r2SCAN meta-GGA predicts that tetragonal Ba₂PtIn₇ (space group P4̄m2) has an In–In nearest-neighbor distance of 2.81 Å, a shortest Pt–In distance of 2.81 Å and a shortest Ba–Pt distance of 3.73 Å.

r2SCAN meta-GGA predicts that rhombohedral Rb₂SrZn₃F₁₂ (space group R3̄m) has a shortest Zn–F distance of 1.88 Å, a shortest Sr–F distance of 2.52 Å and a shortest Rb–F distance of 2.74 Å.